Simulation summary

PBEsol gives the (110) surface of Hf3AlN (Cmcm) (12.6 Å film) a work function of 3.50 eV.